{"compound": "WGeSi", "space_group": "I4mm", "method": "vdW-DF-cx", "D(E_F) [states/eV per atom]": 0.142}
{"compound": "CdSiN2", "space_group": "P-6m2", "system": "keeping the ZnSiN2 lattice", "method": "PBE+D3(BJ)", "D(E_F) [states/eV per atom]": 0.358}
{"compound": "hafnium zirconium nitride (Hf3Zr2N5)", "space_group": "C2/m", "system": "uniaxial [001] strain of -2.4%", "method": "DFT-PBEsol", "D(E_F) [states/eV per atom]": 0.293}
{"compound": "cobalt boride (CoB)", "space_group": "Cmcm", "system": "uniaxial [100] strain of +1.2%", "method": "DFT (LDA)", "D(E_F) [states/eV per atom]": 0.324, "mean carrier speed at the Fermi energy [10⁵ m/s]": 3.385, "energy relative to the unstrained structure [meV/atom]": 0.844, "applied uniaxial stress (σ > 0 for tension) [GPa]": 3.308}
{"compound": "molybdenum phosphide (MoP)", "space_group": "P63/mmc", "system": "+3% biaxial strain parallel to (0001)", "method": "DFT (LDA)", "D(E_F) [states/eV per atom]": 0.406, "mean carrier speed at the Fermi energy [10⁵ m/s]": 6.038, "energy relative to the unstrained structure [meV/atom]": 30.14, "average in-plane stress (tensile positive) [GPa]": 10.63}
{"compound": "CuZnAlSb2", "space_group": "Pmmm", "method": "DFT-PBEsol", "D(E_F) [states/eV per atom]": 0.432}
{"compound": "inverse perovskite InSc3N", "method": "AM05", "remark": "doubtful", "D(E_F) [states/eV per atom]": 0.461}
{"compound": "gadolinium manganese antimonide (GdMn2Sb2)", "space_group": "P-3m1", "system": "at a pressure of 6 GPa", "method": "DFT-PBE", "D(E_F) [states/eV per atom]": 0.657, "spin polarization P close to the Fermi level [%]": -20.47, "maximum local spin moment [μ_B]": 6.790}
{"compound": "ReWS2Se2", "space_group": "P-6m2", "method": "rev-vdW-DF2", "D(E_F) [states/eV per atom]": 0.406}
{"compound": "hexagonal close-packed Mn", "method": "DFT-PBE", "remark": "doubtful", "D(E_F) [states/eV per atom]": 1.316, "mean carrier speed at the Fermi energy [10⁵ m/s]": 2.922}
{"compound": "yttrium indium aluminum antimonide (YInAlSb3)", "space_group": "I4mm", "method": "DFT-PBEsol", "D(E_F) [states/eV per atom]": 0.462}
{"compound": "Sn2Sb2O5", "space_group": "P-3m1", "system": "keeping the Ge2Sb2O5 lattice", "method": "rVV10", "D(E_F) [states/eV per atom]": 0.114}